First-principles data

With r2SCAN+rVV10, we obtain for a 5-atom bismuth cluster supported on monolayer SnS2 in the 1T phase (lowest flat-lying form) a shortest Bi-Bi distance within the cluster of 2.84 Å, a shortest distance to a surface S atom of 3.32 Å, a net Bader charge on the cluster of 0.50 e, a net Hirshfeld spin moment on the cluster of 0.8 μB and an adhesion energy against the free cluster frozen in this shape (positive if bound) of 1.03 eV. Calculations on a 5-atom Bi nanocluster on the CH3-capped Si(111) surface, one CH3 per top Si atom (lowest flat-lying form) with r2SCAN+rVV10 yield a shortest Bi-Bi distance within the cluster of 2.83 Å, a shortest distance to a surface H atom of 3.41 Å, a net Bader charge on the cluster of -0.05 e, a net Hirshfeld spin moment on the cluster of 0.8 μB and an adhesion energy against the free cluster frozen in this shape (positive if bound) of 0.71 eV.